DFT results

HSE predicts that O vacancy with added H near the amorphous HfO₂/amorphous In₃GaZn₂O₈ interface (0.1 Å from interface 1 on the amorphous HfO₂ side) (remark: one site in one model; one charge is only metastable; the glass itself may hold the carrier; the passivant doesn't stay bonded at the defect; includes a wider rearrangement of the stack; this method missed its lab check) has a Fermi level above the amorphous In₃GaZn₂O₈ VBM at which charge states +3 and +1 have equal formation energy of 2.83 eV and a Fermi level above the amorphous In₃GaZn₂O₈ VBM at which charge states +2 and +1 have equal formation energy of 2.27 eV. r²SCAN predicts that O vacancy in the vicinity of the a-In₃GaZn₂O₈/a-Al₂O₃ interface (d = 2.8 Å from interface 2 into a-In₃GaZn₂O₈, first shell 1 Ga / 1 In / 1 Zn) (remark: one site in one model; one charge is only metastable; the glass itself may hold the carrier; includes a wider rearrangement of the stack; not converged with the cell's size; the same calculation in HSE06 missed its lab check) has a Fermi level above the amorphous In₃GaZn₂O₈ VBM at which charge states +1 and 0 have equal formation energy of 1.30 eV.